Computed values

At the RPBE level, a (001) slab of AlReSiW in P4/nmm (slab: large) shows a RPBE ΔE_ads(*H) of -0.33 eV. At the HSEsol level, AlB3Be6Ga8N24Si6 in P1 shows a volume per atom of 8.8 Å3/atom. At the r2SCAN meta-GGA level, CoHf3Si3 in Cmcm shows an average formation energy E_f for a vacancy set of 2.64 eV. According to r2SCAN meta-GGA, AuPt in P-6m2 has a volume per atom of 16.4 Å3/atom. At the r2SCAN+rVV10 level, Hg5Cd5Te2S8 in P-4 shows a ΔH_f of -0.46 eV per atom. At the r2SCANh level, CaP2Si in Fdd2 shows a ΔH_f of -0.81 eV per atom. At the r2SCAN meta-GGA level, a (40-1) slab of As4Ca2GeLi2Zn in C2/m shows an IP of 3.90 eV. According to r2SCAN meta-GGA, a (001) slab of BaRh2Se4 in P2_1/m has a surface energy γ of 0.55 J/m2. At the r2SCAN meta-GGA level, a (21-30) slab of BeO4W in P6_3mc (remark: perhaps lowered by a distortion) shows a surface energy γ of 0.37 J/m2. At the G₀W₀@r2SCAN (with r2SCAN's spin-orbit coupling added) level, AsBeGaTe in P222_1 shows a theoretical min. direct gap (G0W0, incl. SOC) of 2.33 eV and a theoretical difference between the direct and fundamental band gaps (G0W0+SOC) of 0.00 eV. According to r2SCAN+rVV10, a (110) slab of Lu3Pd in Pnma has a surface energy γ of 1.42 J/m2. At the HSE06 hybrid DFT level, Cs3KO4STe in R3m shows a volume per atom of 34.0 Å3/atom. At the DD-r2SCANH with spin-orbit coupling level, BiLiO3 in Pnna shows a theoretical bandgap of 3.02 eV. Measurements on BiLiO3 (Pccn) find an optical gap of 1.8 eV (diffuse reflectance). At the r2SCAN+rVV10 level, Sb2Zr in P4/nmm shows a ΔH_f of -0.47 eV per atom. At the DFT (PBEsol) level, a (010) slab of OSnTi8 in C222_1 shows a surface energy γ of 1.86 J/m2. At the r2SCAN meta-GGA level, a (100) slab of Cu4Sn4Ti3 in I-42m shows a work function of 4.27 eV. According to r2SCAN+U, Ba2Cu3O5 in Cmmm has a density of 6.04 g/cc and an E_compound − E_competing phases of 31 meV atom⁻¹. At the r2SCAN meta-GGA level, Y12RuTa3O28 in P2 shows a volume per atom of 13.2 Å3/atom. According to r2SCAN meta-GGA, Al6Co3KSi2 in P4mm has a site magnetic moment (max.) of 0.61 Bohr magnetons, a magnetisation μ_0M of 0.00 T, an unsigned degree of spin polarisation at E_F of 0.00 % and an energy of the lowest non-ferromagnetic order relative to the ferromagnetic state of -8 meV per magnetic atom. At the r2SCAN meta-GGA level, CrHg2V6 in I4/mmm shows a shear modulus G of 26 GPa and a modulus of elasticity in tension of 73 GPa. At the band alignment (HSE06, as a correction to r2SCAN) level, a (013) slab of InO10Tl3Zr2 in P2_1/m (against: water) (remark: about 0.4 eV less on a face of like energy) shows a VBM offset below the O₂/H₂O redox level at pH 7 (HSE06) of 2.49 eV. At the r2SCAN meta-GGA level, Hf3Li8N8Ti in Pm shows a ΔH_f of -1.31 eV per atom. At the r2SCANh level, Al4C4Hf in P-3m1 shows a theoretical minimum vertical gap between the valence and conduction bands of 1.39 eV, a theoretical fundamental gap including spin–orbit effects of 0.52 eV, a density of 5.30 g/cc and an E_compound − E_competing phases of 15 meV atom⁻¹. According to r2SCAN meta-GGA, a (10-12) slab of N3SmZr2 in P-3m1 has a work function of 1.88 eV. At the r2SCAN+rVV10 level, a (111) slab of NbO3Ra in Pm-3m shows a surface energy γ of 1.67 J/m2. At the r2SCAN meta-GGA level, Y2Ni3Ga in R-3m shows a shear modulus G of 49 GPa and a modulus of elasticity in tension of 128 GPa. According to r2SCAN meta-GGA, Ba8FO47Ta15Tc in P1 has a bulk modulus K of 94 GPa. According to r2SCAN+rVV10, Cs2Cu4Te9 in R3 has a density of 5.46 g/cc, an E_compound − E_competing phases of 86 meV atom⁻¹ and an atomization energy per atom of 2.98 eV per atom. At the HSE06 hybrid DFT level, B7Ir3N7Na2Pt3Te12Tl in P3 shows a theoretical minimum vertical gap between the valence and conduction bands of 0.55 eV. According to the study of doping limits (r2SCAN+rVV10, against HSE06's band edges), As2GeTe4 in R-3m has an n-type Fermi-level limit below E_C of 0.50 eV and a p-type Fermi-level pinning energy above the valence-band maximum of -0.12 eV. At the r2SCAN meta-GGA level, NaO6SiSrTa in F-43m shows a total magnetic moment per atom of 0.00 Bohr magnetons per atom. At the r2SCAN meta-GGA level, C4HfTaW2 in P-3m1 shows a density of 14.72 g/cc, an atomization energy per atom of 8.00 eV per atom and an electronic density of states at the Fermi level N(E_F) of 0.388 per eV per atom.